[r2SCAN ΔSCF on r2SCAN+rVV10 geometries] structurally distorted (100)-oriented cubic TaN with a bare surface, surface Ta atom (bonded to 5 N, and to Cl of the adsorbate; 0.6 Å below the adsorbate-free surface's top heavy atom) beside intact adsorbed AlMe2Cl, coverage 0.65 × 10¹⁴ cm⁻² (remark: its lab check passed, but had no case like this; the thin slab distorts; the surface is metastable, as it has a lower form; the slab is probably too thin, so it may be 0.4 eV off; its calibration, in a metal, may not carry over): core-level Ta 4f7/2 binding energy (from the Fermi level, calibrated to one measured line) = 23.91 eV